LiGeS2 (space group P-1) (start: r²SCAN) was studied in G0W0@r²SCAN, where its minimum over k of E$_{c}$(k) − E$_{v}$(k) in r2SCAN-based G0W0 equals 3.63 eV and its direct QP gap minus fundamental QP gap (G_0W_0 from r2SCAN) equals 0.00 eV.
Within G0W0@r²SCAN, BaCdSbF (space group P4/nmm) (start: r²SCAN) is found to have a minimum over k of E$_{c}$(k) − E$_{v}$(k) in r2SCAN-based G0W0 of 1.07 eV and a direct QP gap minus fundamental QP gap (G_0W_0 from r2SCAN) of 0.00 eV.